{"compound": "Rh5Sc3", "space_group": "No. 65", "method": "r²SCAN", "volume [Å³ per atom]": 15.7}